Calculated properties

When F occupying the oxygen site in a-InGaZnO4 (original O-site coordination: 1 Ga + 2 Zn at 1.83, 1.93 and 1.96 Å, respectively) is calculated with HISS (remark: a learned potential made the glass; not checked against measurements; one site in one model; includes a lasting rearrangement of the glass), the Fermi level, counted upwards from the conduction band minimum, at which the ion takes two electrons and parts into a neutral O vacancy and a distant ion (charge +1) is 0.42 eV.
We ran DD-PBE0 on the F_O defect in a-In-Ga-Zn-O with a cation ratio of In:Ga:Zn = 1:3:2 (original O-site coordination: 1 Ga + 2 In at 1.87, 2.07 and 2.07 Å, respectively) (remark: a learned potential made the glass; not checked against measurements; one site in one model) and found that its Fermi level, counted upwards from the conduction band minimum, at which the ion takes two electrons and parts into a neutral O vacancy and a distant ion (charge +1) is -0.35 eV.